Crystal  Case  Theory  Remark  IR intensity per cell summed over both in-plane directions [km/mol]
α-cristobalite SiO2(101) with 4.9 single silanols per nm²  band of the bend of CH bonded to two C and Hf (mixed with the C-C stretch of CH bonded to two C and Hf; the 3rd highest in wavenumber of 6 such; 4 modes per cell) at the reacting site after the step O-H* + HfCp2Me2 → O-Hf(C5H5)2Me* + CH4, 1.6 nm² cell  PBEsol  not checked against measurements; the product may have lower forms; rough, from few k-points  11